Calculated properties

When ordered Sr0.5Ca0.5PdSi (P4mm, No. 99) is calculated with PET-OMat-S (machine-learned potential), the shear modulus (Hill average) is 24.42 GPa, the Young's modulus (Hill average) is 63.04 GPa, the elastic constant C11 is 95.32 GPa, the elastic constant C12 is 22.94 GPa, the elastic constant C13 is 40.96 GPa and the elastic constant C33 is 57.20 GPa. When Ce2AuZnSi2 (P-6m2, No. 187) is calculated with SevenNet-0 (machine-learned potential), the shear modulus (Hill average) is 26.08 GPa, the Young's modulus (Hill average) is 70.65 GPa, the elastic constant C11 is 130.8 GPa, the elastic constant C12 is 78.64 GPa, the elastic constant C13 is 62.30 GPa and the elastic constant C33 is 87.28 GPa. We ran DFT (PBEsol) on SrMgS2O8 (P-3m1, No. 164) and found that its shear modulus (Hill average) is 37.78 GPa, its Young's modulus (Hill average) is 96.53 GPa, its elastic constant C11 is 151.1 GPa, its elastic constant C12 is 68.46 GPa and its elastic constant C13 is 37.45 GPa. We ran PET-OMat-S (machine-learned potential) on WMo2Ni (I4/mmm, No. 139) and found that its shear modulus (Hill average) is 68.69 GPa, its Young's modulus (Hill average) is 188.0 GPa, its elastic constant C11 is 285.5 GPa, its elastic constant C12 is 198.8 GPa, its elastic constant C13 is 223.3 GPa and its elastic constant C33 is 289.1 GPa. We ran MACE-MPA-0 (machine-learned potential) on ordered Cs0.5K0.5AgO2 (C2, No. 5) and found that its shear modulus (Hill average) is 9.22 GPa, its Young's modulus (Hill average) is 24.45 GPa, its highest zone-centre vibration of the computed cell is 524.2 cm⁻¹, its energy of mixing from CsAgO2 and KAgO2 in the C2/c structure is 12.34 meV/atom, its Poisson's ratio (Hill average) is 0.326 and its longitudinal speed of sound in a polycrystal is 3.041 km/s. When CsTe (Pbam, No. 55) is calculated with DFT (r2SCAN), the shear modulus (Hill average) is 8.10 GPa, the Young's modulus (Hill average) is 20.05 GPa, the Poisson's ratio (Hill average) is 0.238, the longitudinal speed of sound in a polycrystal is 2.240 km/s and the transverse speed of sound in a polycrystal is 1.313 km/s. When SrGeV2O8 (C2/m) is calculated with CHGNet 0.3.0 (machine-learned potential), the shear modulus (Hill average) is 24.63 GPa, the Young's modulus (Hill average) is 61.64 GPa, the Poisson's ratio (Hill average) is 0.251, the longitudinal speed of sound in a polycrystal is 4.476 km/s, the transverse speed of sound in a polycrystal is 2.580 km/s and the elastic Debye temperature is 349.0 K. We ran PET-MAD-S 1.6 (machine-learned potential) on Ga4In2As5Sb (P3m1) and found that its shear modulus (Hill average) is 31.19 GPa, its Young's modulus (Hill average) is 79.16 GPa, its elastic constant C11 is 99.38 GPa, its elastic constant C12 is 38.53 GPa, its elastic constant C13 is 27.43 GPa and its elastic constant C33 is 129.7 GPa. When Na2SrAsF (P4/mmm, No. 123) is calculated with DFT (PBEsol), the shear modulus (Hill average) is 30.27 GPa, the Young's modulus (Hill average) is 72.74 GPa, the elastic constant C11 is 92.85 GPa, the elastic constant C12 is 19.55 GPa and the elastic constant C13 is 14.33 GPa. We ran PET-OMat-S+D3(BJ) (machine-learned potential) on ordered GaP0.2Sb0.8 (I-4, No. 82) and found that its shear modulus (Hill average) is 32.48 GPa, its Young's modulus (Hill average) is 81.47 GPa, its elastic constant C11 is 91.30 GPa, its elastic constant C12 is 33.31 GPa, its elastic constant C13 is 40.81 GPa and its elastic constant C33 is 84.94 GPa. When α-PbO2-type calcium chloride is calculated with DFT (PBEsol), the shear modulus (Hill average) is 10.44 GPa, the Young's modulus (Hill average) is 28.09 GPa, the energy relative to the Pnnm structure is -1.34 meV/atom, the Poisson's ratio (Hill average) is 0.346 and the longitudinal speed of sound in a polycrystal is 4.413 km/s. We ran DFT (PBEsol) on Al2Ge2O7 (C2/m, No. 12) and found that its shear modulus (Hill average) is 73.48 GPa, its Young's modulus (Hill average) is 192.7 GPa, its Poisson's ratio (Hill average) is 0.311, its longitudinal speed of sound in a polycrystal is 7.847 km/s and its transverse speed of sound in a polycrystal is 4.106 km/s. When BaCdAsH (P4/nmm, No. 129) is calculated with DFT (r2SCAN), the shear modulus (Hill average) is 25.19 GPa, the Young's modulus (Hill average) is 62.46 GPa, the elastic constant C11 is 97.85 GPa, the elastic constant C12 is 17.75 GPa and the elastic constant C13 is 27.15 GPa. When Li2SrS2 (P-3m1, No. 164) is calculated with PET-OMat-S (machine-learned potential), the shear modulus (Hill average) is 31.57 GPa, the Young's modulus (Hill average) is 76.32 GPa, the elastic constant C11 is 80.04 GPa, the elastic constant C12 is 20.87 GPa, the elastic constant C13 is 24.42 GPa and the elastic constant C33 is 95.42 GPa. We ran SevenNet-0 (machine-learned potential) on NbV3O10 (P1, No. 1) and found that its shear modulus (Hill average) is 6.35 GPa, its Young's modulus (Hill average) is 16.55 GPa, its highest zone-centre vibration of the computed cell is 1011 cm⁻¹, its energy of mixing from V2O5 and Nb2O5 in the Cc structure is 4.351 meV/atom, its Poisson's ratio (Hill average) is 0.304 and its longitudinal speed of sound in a polycrystal is 3.085 km/s. When In4AlAsP4 (R3m) is calculated with PET-MAD-S 1.6+D3(BJ) (machine-learned potential), the shear modulus (Hill average) is 31.36 GPa, the Young's modulus (Hill average) is 81.52 GPa, the elastic constant C11 is 115.7 GPa, the elastic constant C12 is 47.42 GPa, the elastic constant C13 is 38.31 GPa and the elastic constant C33 is 130.6 GPa.